Simulation summary

formula  case  method  remark  Mo 3d5/2 core-level binding energy relative to E$_F$ (calibrated against one experimental peak) [eV]  ΔE$_B$(Mo 3d5/2) relative to the substrate line [eV]
Mo(110), with half a layer of O in threefold hollows (2×1)  surface Mo atom (bonded to H, O and 10 Mo; 1.2 Å below the adsorbate-free surface's top heavy atom; one of 2 alike) beside reacted SiHMe3 (split into C3H9Si (on O) and H (on Mo)), coverage 0.89 per nm²  PBEsol ΔSCF on r2SCAN+rVV10 geometries  its lab check passed, but had no case like this; other products may be lower  227.82  -0.08